Calculated properties

Within DFT-HSE06, the (11-20) surface of Sr2H3I in P-3m1 (10.6 Å film) is found to have a calculated band gap of 3.09 eV.